Compound & Symmetry & Case & Theory & Remark & me* [m₀] & measured \\
\hline
GaBPAs & R3m, #160 & - & DFT-PBEsol & - & 0.31 & - \\
NaCuHfN2 & P-4m2, #115 & - & DFT (LDA) & - & 0.29 & - \\
tantalum pentoxide & Cmmm, #65 & - & DFT-PBE & doubtful & 0.41 & - \\
ordered Na0.75Li0.25Br & P-43m, #215 & - & MS2 & - & 0.43 & - \\
HgBe3S2Se2 & Pmm2, #25 & -1% (010) biaxial strain & PBEsol+D3(BJ) & - & 0.23 & - \\
argutite (germanium dioxide) & - & under uniaxial strain of -1% in the [001] direction & DFT (LDA) & - & 0.25 & - \\
aluminum antimonate & P3121, #152 & pressurized to 3 GPa & DFT-PBE & - & 0.45 & - \\
scotlandite (lead sulfite) & - & +2.25% (010) biaxial strain, out-of-plane dimension fixed & DFT-PBEsol & - & 0.63 & - \\
NaHZr2O5 & Cm & - & BLYP & - & 1.44 & - \\
NaYOS & Pmm2, #25 & - & DFT-PBE & - & 0.46 & - \\
BaAl2SnO6 & I-42m, #121 & - & DFT-PBEsol & - & 0.25 & - \\
GaAl2N3 & P3m1, #156 & - & DFT-PBEsol & - & 0.26 & - \\
Pb2TiSnO6 & Pmm2, #25 & - & DFT-PBEsol & - & 0.58 & - \\
α-silicon nitride & - & -0.5% (11-20) biaxial strain & DFT-PBEsol & - & 0.68 & Si3N4 (amorphous): electron mass 0.5 m_e (film, approximate value) \\
anti-Ruddlesden-Popper Ca4Sb2O & I4/mmm, #139 & +0.8% (001) biaxial strain & GLLB-SC & - & 0.26 & - \\
LaAgSe2 & P212121, #19 & - & DFT-PBEsol & - & 1.08 & - \\
CdGe2I6 & P-3m1, #164 & +3% (0001) biaxial strain, out-of-plane dimension fixed & rev-vdW-DF2 & - & 0.30 & - \\
SnGe3S2Se2 & Pm & +2.4% uniaxial strain along [010] & rev-vdW-DF2 & - & 0.23 & - \\
LuNaSSe & I41md & +1.5% uniaxial strain along [110], other dimensions held & DFT-PBE & - & 0.38 & - \\
4H-ZnS & P63mc & - & DFT-PBE & - & 0.17 & ZnS (phase not stated): electron mass 0.28 m_e (at Γ) \\
Ga2TeSe & P-6m2 & P-6m2 order with 5% unlike pairs & r²SCAN+rVV10 & doubtful & 0.30 & - \\
MgZr2O5 & Cmcm, #63 & +0.75% (001) biaxial strain & DFT-PBE & - & 1.58 & - \\
KSbV2O8 & R-3, #148 & - & DFT-PBE & - & 2.99 & - \\
ordered Sn0.5Ge0.25Si0.25O2 & Pm, #6 & +0.5% (001) biaxial strain & r²SCAN+rVV10 & - & 0.23 & - \\